DFT results

formula, space group, system, functional, remark, result
BHN(C(CH3)(NCH3))(CH3) on Ru(10-15), -, -, rev-vdW-DF2, a bond is so stretched that an adsorbate may be little more than its pieces, "shortest interfacial B–Ru bond, adsorbate B to surface Ru 2.21 angstrom; shortest interfacial H–Ru bond, adsorbate H to surface Ru 1.81 angstrom; shortest interfacial N–Ru bond, adsorbate N to surface Ru 2.06 angstrom; adsorbate B–N bond length 1.51 angstrom; largest N-C bond length inside the adsorbate 1.47 angstrom; length of the C–C bond in the adsorbed state 1.50 angstrom"
"AlMe2Cl adsorbed on AlN(10-10), with one OH on each top Al and one H on each top N", -, "undissociated, 1.08 molecules/nm²", RPBE-D3//r²SCAN+rVV10, "not checked against measurements; the surface is metastable, as it has a lower form", energy of adsorption from one-half of an isolated [(CH3)2AlCl]2 molecule -0.90 eV
the gas-phase dissociative ionization e⁻ + AsOBr3 → AsBr3 + O⁺ + 2 e⁻, -, -, CCSD(T)//ωB97X-D3(BJ), not checked against measurements, 0 K thermochemical threshold energy 16.65 eV
H-terminated Si(001)-(2×1) under +1.5% in-plane strain, -, "neutral Ge atom on Si's site, 2.44 nm² surface cell", r²SCAN+rVV10, -, mean Ge–host bond length with Ge in the top atomic layer 2.42 angstrom; average bond length between Ge in the second atomic layer and its host neighbors 2.42 angstrom; mean length of the Ge atom's bonds to the host (in the third atomic layer (between the dimer rows)) 2.43 Å; mean length of the Ge atom's bonds to the host (in the third atomic layer (under a dimer row)) 2.39 Å; mean length of the Ge atom's bonds to the host (in the fourth atomic layer (between the dimer rows)) 2.42 Å; mean length of the Ge atom's bonds to the host (in the fourth atomic layer (under a dimer row)) 2.38 Å
electron-impact fragmentation of Ni(CO)3(PH3) gas into the anion Ni(CO)3⁻ and the cation PH3⁺, -, -, r²SCAN-D4//ωB97X-D3(BJ), not checked against measurements, 0 K thermochemical threshold energy 9.33 eV
the reaction Al(acac)(CH3)* → Al(acac)* + CH3* on Al-terminated RuAl(100), -, acac: acetylacetonate, r²SCAN+rVV10//rev-vdW-DF2, this method puts whole depositions too far uphill, Δ_rE for separately adsorbed species 1.22 eV
pseudomorphic Al0.25Ga0.75N on GaN(0001), -, N atom (bonded to 1 Al at 1.90 Å and 3 Ga at 1.92 to 1.99 Å; 2.3 Å from the defect's centre; 6.2 Å into the Al0.25Ga0.75N from the interface at the Ga face (0001) of GaN) at interstitial H (charge -1; 4.8 Å into the Al0.25Ga0.75N from the interface at the Ga face (0001) of GaN) in a stack, HSE06, one small model of the interface; the alloy is an ordered stand-in, IAO partial charge on N in the ground state -0.90 e
hydrogen interstitial (H_i) in a-In-Ga-Zn-O with In:Ga:Zn = 3:1:2, -, "E_F at CBM, ½H2 as reference state, 168-atom structure no. 1", HSE06 (relaxed in HSE06), "a learned potential made the glass; the activation energy is too high, to judge by measurements", "E_f + E_m (lowest formation energy, long-range migration barrier), q = +1 -0.23 eV"
non-defect O atom near the interface of a-InGaZnO4 with an a-HfO2 overlayer, -, "3.1 Å into the amorphous HfO2 from interface 1, total charge +1, reaction: O-H → H on another O, sought towards the channel's middle", HISS, one path at one site in one model; not checked against measurements, forward energy barrier 0.25 eV; reverse reaction barrier 0.67 eV; reaction energy ΔE_r (E_FS − E_IS) -0.42 eV
organosilicate glass (SiCOH) with one methyl group to three Si (modelled as Si30C10O55H30), -, "reaction Si-CH3 + HF → Si-F + CH4 of one molecule with one Si-CH3 bond, at one 1.83 Å bond picked for a low transition state, with the attacked Si bonded to 3 O and 1 C, and the leaving C to 3 H and 1 Si at angles of 109°, 111° and 113° to the bond, in the product", r²SCAN+rVV10, the glass is a bond-switching model, partial charge of the attacked silicon from Bader analysis 3.28 e; Bader charge of the fluorine from the molecule -0.84 e
ZnInGaO4, R3m, "La on Ga's site, ordered model, neutral, averaged over directions", r²SCAN + T-matrix and Boltzmann transport, "this method missed its lab check; the real, disordered material conducts heat much less well", defect concentration n_d that lowers κ_L by 10% at 300 K 1.8e+19 cm⁻³; defect concentration n_d that lowers κ_L by 50% at 300 K 5.8e+20 cm⁻³
amorphous In-Ga-Zn oxide (In:Ga:Zn = 1:2:1), -, "Zn atom (with a share of the trapped electrons; neighbours O at 2.00, 2.02 and 2.14 Å; nearest metal Ga at 2.45 Å; 2.73 Å from the defect) at interstitial H (charge -1; as a hydroxyl; nearest metals Ga at 2.5 Å, Ga at 2.6 Å, Ga at 2.6 Å, Ga at 2.6 Å and In at 2.6 Å)", LAK ΔSCF on r²SCAN geometries, "not checked against measurements; a learned potential made the glass; metals trap two of the electrons, and in HSE06 such forms are almost never as stable as charge +1; without the cell's charged background, about 0.2 eV higher per unit of positive charge", "Zn 2p chemical shift in binding energy, referenced to the average of all Zn sites in the defect-free film -0.34 eV"
gas-phase reaction Ru(CO)3(tBu-dad) → Ru(CO)2(tBu-dad) + CO, -, "tBu-dad: 1,4-di-tert-butyl-1,4-diazabutadiene", r²SCAN-D4//PBE0-D3(BJ), this method missed its lab check; the functionals disagree widely; the program warned about an electronic state; a ground state's spin is unsure, bond dissociation enthalpy at 298 K 179.0 kJ mol⁻¹
amorphous MgSiO3, -, "reaction Si-O + NH3 → Si-NH2 + H-O of one molecule with one Si-O bond, at one 1.63 Å bond picked as typical, with the attacked Si bonded to 4 O, and the leaving O to 2 Si at an angle of 125° to the bond, with the molecule beside it, before it reacts", r²SCAN+rVV10, a learned potential made the glass; other bonds change too, partial charge of the attacked silicon from Bader analysis 3.23 e; Bader charge of the leaving oxygen -1.65 e; Bader charge of the nitrogen from the molecule -1.32 e; Bader charge on the transferred H atom 0.43 e
"one gold atom on an unsupported, defect-free monolayer of 1H-MoSe2", -, -, HSE06+rVV10 on r²SCAN+rVV10 geometries, the same calculation in r2SCAN+rVV10 missed its lab check, "depth of the deepest binding site below the free-atom energy (positive if bound) 0.89 eV; transition-state energy relative to the isolated atom, for passage through the sheet 2.51 eV"
clean tungsten (110) surface, -, "reaction [C2H3O2]* + Mo(MeCp)(CO)2(NO) → [C2H3O2]Mo(MeCp)(CO)(NO)* + CO (Mo(MeCp)(CO)2(NO) = dicarbonyl(methylcyclopentadienyl)(nitrosyl)molybdenum) at a full inhibitor layer of acetic acid (bound by AcOH → C2H3O2* + ½ H2; 7.4 per nm²), less one molecule per cell,, supercell area 1.48 nm², p_gas = 10 Pa", transition-state theory on r²SCAN+rVV10, not checked against measurements; an unconfirmed saddle; with estimated vibrations, log10 of the prefactor of the reaction from the adsorbed state in s⁻¹ at 250 °C 8.9; decadic logarithm of the rate coefficient in s⁻¹ for reaction out of the adsorbed state at 250 °C -12.2
"3-atom Cu cluster on bare NiSi(010), in the setting Pnma, whose b is the shortest axis", -, "lowest energy found, reactions with the surface allowed", RPBE, "the same calculation in r2SCAN+rVV10 missed its lab check; it reacts with the surface, and a lower structure may well be missing; the thin slab distorts; the surface is metastable, as it has a lower form", energy per atom to break the cluster up completely into isolated adatoms on the surface 0.04 eV; energy per atom relative to the bulk metal -0.20 eV; energy released per atom on forming the adsorbed cluster from free gas-phase atoms (positive if exothermic) 3.24 eV
non-crystalline Ga2O3, -, "O atom (bonded to 3 Ga; 2.52 Å from the defect) at an O vacancy (charge +2; the missing O was bonded to 3 Ga; nearest metals Ga at 2.2 Å, Ga at 2.4 Å, Ga at 2.7 Å, Ga at 3.4 Å and Ga at 3.5 Å)", r2SCAN, such values missed their lab check; a learned potential made the glass, ¹⁷O QCC (C_Q) 4.70 MHz; asymmetry parameter of the nuclear quadrupole interaction 0.26
the aqueous cleavage of the Al-Sb bond of Al(OH)2(H2O)-SbH2 (a cluster model of AlSb) by water, -, "3 further explicit waters, in pure water, hydrolysis", r²SCAN-D4/SMD//B3LYP-D4, "this method missed its lab check; the metal has fewer neighbors than in many solids, so may react far more easily than its film; the metal may hold too few waters; ωB97M-V's barriers on metals are below measured ones", largest free energy barrier at 25 °C measured from the reactants or any preceding minimum 21.9 kJ mol⁻¹; log10 of the pseudo-first-order Eyring rate constant per bond in s⁻¹ at 25 °C in pure water 9.0
"strontium-doped Hf0.5Zr0.5O2 in the polar Pca2_1 phase, Sr on 3.12% of cation sites with compensating V_O on 1.56% of O sites", -, "(111) film, +1% biaxial strain, Zr16Hf15SrO63 SQS cell, single domain, axis 1 = long axis, axis 3 ∥ P (fluorite reference)", r²SCAN+rVV10, not checked against measurements, piezoelectric tensor component e33 -1.37 C m⁻²; piezoelectric tensor component e31 -1.70 C m⁻²; piezoelectric tensor component e32 -1.73 C m⁻²; piezoelectric tensor component e15 -0.30 C m⁻²; piezoelectric tensor component e24 0.61 C m⁻²
diamond cubic silicon, "Fd-3m, No. 227", "Be(Si), in the q = -2 charge state", HSE06, -, isotropic on-site force constant of Be 10.1 eV/Å²
B–N bond scission of BN* to B* + N* over Rh(211), -, -, harmonic transition-state theory on r²SCAN+rVV10//rev-vdW-DF2, the same calculation in rev-vdW-DF2 missed its lab check on barriers; the slab's lower magnetic state isn't used, "log10 of the forward rate coefficient in s⁻¹ at 200 °C -0.1; log10 of the forward rate coefficient in s⁻¹ at 300 °C 2.2; log10 of the forward rate coefficient in s⁻¹ at 400 °C 3.8; common logarithm of the rate constant of the back reaction in s⁻¹ per site, at 300 °C and unit coverages 1.1"
non-crystalline In2O3, -, "O atom (bonded to 3 In; 2.92 Å from the defect) at interstitial H (charge -1; as a hydroxyl; nearest metals In at 2.7 Å, In at 2.7 Å, In at 2.8 Å, In at 3.0 Å and In at 3.1 Å)", r2SCAN, "such values missed their lab check; a learned potential made the glass; it may ionize in a larger cell; metals trap two of the electrons, and in HSE06 such forms are almost never as stable as charge +1", ¹⁷O QCC (C_Q) 4.02 MHz; asymmetry parameter of the nuclear quadrupole interaction 0.57
"SiO2 (amorphous, dried, strained and exposed Si, free OH: 1.4/nm²)", -, "O atom (bonded to C, and to Si of the surface) of intact adsorbed tBuCOOH, adsorbate coverage of 0.69 per nm²", r²SCAN ΔSCF on r²SCAN+rVV10 geometries, "its lab check passed, but had no case like this; one small patch, and a learned potential made the glass; the surface is metastable, as it has a lower form; at best metastable, as a reacted form is lower", "O 1s core ionization energy (relative to the vacuum level of the surface with no adsorbate, calibrated using one experimental peak) 539.74 eV; oxygen 1s core-electron binding energy shift (ΔCEBE) from the same level in the substrate 1.57 eV; initial-state term of ΔE_B(O 1s) relative to the substrate line 1.74 eV; final-state contribution to the O 1s core-level shift relative to the substrate peak -0.17 eV"